Computed values

Crystal, Symmetry, Case, Method, Average outward displacement of the defect's nearest neighbors [Å], Largest displacement magnitude among host-lattice atoms [Å]
Al3Ga2In3As8, P222, "v_{As} (q = 0) defect (next to 2 Al, 1 Ga and 1 In), 32 atoms per supercell", r2SCAN, -0.146, 0.909
CoRh3, P6_3/mmc, "Rh_{Co} (q = 0) defect, 24 atoms per supercell", r2SCAN, 0.021, 0.023